DFT results

Ag5Al3, (100) film, about 9 Å thick ({103} on the underlying tetragonal axes), with Au for the outermost Ag by PBEsol => mean distance to the nearest neighbour 2.652 Å, height between the outermost atoms 8.277 Å, distance from a replaced site to the nearest atom of the rest of the film 2.570 Å